When the (100) surface of Sn5As4P [I4/mmm] (4.0 Å film) is calculated with r2SCAN (remark: doubtful), the DOS within ~0.2 eV of EF is 0.486 states/eV per atom.
When the Mg_Li defect (site 1 of 2) in wurtz-kesterite Li2ZnGeSe4 (1 of 8 replaced) is calculated with WC (remark: doubtful: it includes the strain energy of another functional's geometry), the energy of substitution is 0.54 eV.
When the (110) facet of MgScAu2 [Fm-3m] (9.3 Å thick layer) is calculated with PET-OMat-S (machine-learned potential), the specific surface energy is 1.01 J/m^2.
We ran HSE06 on the (10-11) facet of PtAg [R-3m] (4.8 Å thick layer) and found that its DOS within ~0.2 eV of EF is 0.603 states/eV per atom.
When Cu2CdO4 [Fd-3m] is calculated with r2SCAN, the DOS within ~0.4 eV of EF is 0.960 states/eV per atom.
When InB5P3As3 [Cm] is calculated with r2SCAN, the unit-cell parameter a is 11.38 Å, the cell parameter along the b axis is 3.369 Å and the unit-cell parameter c is 10.05 Å.
We ran PBEsol on a thin (001)-oriented layer of Zr3Sn (slab thickness of about 10 Å) and found that its unit-cell parameter a is 6.555 Å, its cell parameter along the b axis is 10.22 Å, its average distance from each atom to its closest neighbor is 2.979 Å and its vertical distance between the top and bottom atoms is 8.124 Å.
We ran r2SCAN on the V_Mn (q = 0) defect in MnPt7 [I4/mmm] (Mn-rich limit, 32-atom supercell) and found that its formation energy is 2.36 eV.
When Ti substituting for Sc (11-fold site) in Sc4Pt2Zn [R-3m] (1 in 16) is calculated with PBEsol, the energy of substitution is 0.92 eV.
When the (11-20) facet of CaCu2Si [R-3m] (6.1 Å thick layer) is calculated with r2SCAN, the average distance from each atom to its closest neighbor is 2.491 Å, the geometric slab thickness excluding atomic radii is 4.278 Å and the shortest interatomic distance d_min is 2.363 Å.
We ran PBEsol+DMFT on CsKMnCl4Br2 [I-4m2] and found that its calculated band gap Eg is 1.39 eV.
When a neutral N-on-C antisite in CrNbCN [R3m] (28-atom cell, from the pure elements) is calculated with SevenNet-l3i5 (machine-learned potential), the formation energy is -0.88 eV.
When Sr2InReO6 [P21/c] is calculated with PBEsol, the bulk modulus K is 157 GPa.
We ran PBEsol on ScPt7 [Fm-3m] and found that its DOS within ~0.4 eV of EF is 0.938 states/eV per atom.
We ran r²SCAN+D3(BJ)-ATM+SOC on Hf4SiP [P4/mcc] and found that its DOS within ~0.4 eV of EF is 0.363 states/eV per atom.
When Na2LaYTeS3 [Pm] is calculated with optB88-vdW (remark: doubtful: it includes the strain energy of another functional's geometry), the Na2LaYS4–Na2LaYTe4 mixing energy (P2/m endmembers as reference) is 39.78 meV/atom.